Simulation summary

Crystal & Case & Functional & Remark & Result \\
\hline
cubic BN (F-43m) with C on 6.25% of the N sites (5.3×10²¹ cm⁻³) & periodic array of neutral dopants, at the undoped r2SCAN lattice, no spin-orbit coupling & LAK on r2SCAN geometries & not checked against measurements; the Fermi level is uncertain & VBM position above E$_F$ 0.388 eV; E$_C$ − E$_F$ 5.562 eV \\
hexagonal MoSe$_2$ (2H, P63/mmc) with 6.25% Sb occupancy of the Se site (2.0×10²¹ Sb atoms/cm³) & bulk layered host at its undoped r2SCAN+rVV10 lattice constants, regularly spaced neutral dopants, without spin-orbit effects & r2SCAN on r2SCAN+rVV10 geometries & not checked against measurements; the sampled k-points may miss some valleys & E$_{VBM}$ − E$_F$ of the pure host at equal hole concentration with a homogeneous compensating background charge 0.464 eV \\
Si$_3$Ge (P-4m2) containing 1.5×10²¹ Tl atoms/cm³ in place of 4.17% of the Si atoms & ordered alloy, neutral dopant supercell, mm2 site bonded to 2 Si and 2 Ge, cell not relaxed after doping (undoped r2SCAN lattice), no spin-orbit & LAK on r2SCAN geometries & not checked against measurements; another form is close in energy, and other methods may prefer it & energy of the VBM above the Fermi level for the undoped host at the same hole concentration, assuming rigid bands 0.422 eV; DOS at the Fermi level in the rigid-band approximation (undoped host, same hole density) 6e+21 per eV per cm³ \\
diamond (space group Fd-3m) doped with 0.781 at.% substitutional boron on carbon sites (1.4×10²¹ atoms/cm³) & regularly spaced neutral dopants, constrained to the pristine r2SCAN cell, no SO coupling & LAK on r2SCAN geometries & not checked against measurements & energy of the VBM above the Fermi level for the undoped host at the same hole concentration, assuming rigid bands 0.345 eV; DOS at the Fermi level in the rigid-band approximation (undoped host, same hole density) 6.2e+21 per eV per cm³ \\